Compound, Symmetry, System, Method, Remark, Result, lab value
Pb7Ca, P4/mmm, -, r²SCAN, -, volume per atom 30.6 Å3/atom, -
NiMgK2F6, Fm-3m, -, r2SCAN+U, -, volume per atom 12.8 Å3/atom, -
CaPd4P3, Pnma, (100) surface, the study of adsorption in HSE06+D4 (starting from r2SCAN's structures), -, energy change on oxygen adsorption using the HSE06 hybrid functional with Grimme's D4 dispersion -1.23 eV; E_ads of OH (HSE06+D4) -0.45 eV; difference in adsorption energies (O minus OH) at the HSE06-D4 level -0.78 eV, -
ordered Cd0.75Zn0.25S, I-42m, -, r2SCAN+rVV10, -, enthalpy of formation -0.82 eV/atom, -
Sc3GeN, P4/mbm, (110) surface, r²SCAN, -, surface energy σ 1.27 J m-2, -
Cu2Ti3, P4/nmm, -, r²SCAN, -, computed band-gap energy 0.00 eV, -
jeppeite (potassium hexatitanate), C2/m, -, G0W0 with the Bethe-Salpeter equation (from r2SCAN), -, computed Eg^opt (G0W0+BSE) 3.92 eV; lowest direct exciton energy (G0W0+BSE) 3.98 eV; computed exciton binding energy included in the optical gap 0.85 eV, band gap = 3.5 eV (powder)
AgZn2AlS4, I-42m, -, r²SCAN, -, computed minimum direct band gap 2.42 eV, -
Ca7Ba6, C2/m, -, GGA-PBEsol, -, volume per atom 48.2 Å3/atom, -
InIrSm, P-62m, -, r²SCAN, 4f moments left out, net magnetic moment μ 0.00 Bohr magnetons per atom, -
MoBiO4, P-1, no spin, r²SCAN, -, enthalpy of formation -1.73 eV/atom, -
V2TiC2, Immm, O as a dilute alloying solute, r²SCAN, -, E_sol(O_C) -4.05 eV; solution energy of O on the C site at saturation 1.24 eV; misfit volume of substitutional oxygen on the carbon sublattice -1.2 Å^3, -
Ni2ZrSi2 (112) surface, I4/mmm, no spin, r²SCAN, -, surface energy σ 2.11 J m-2, -
CaTb2Se4, Pnma, -, r2SCAN+rVV10, -, volume per atom 26.7 Å3/atom, -
Sn2OF5, C2/m, (100) surface, r²SCAN, -, surface energy σ 0.39 J m-2, -
MoZrO4, I41/amd, -, r2SCAN+U, -, density 6.60 g cm⁻³; ΔE vs. competing phases 46 meV/atom, -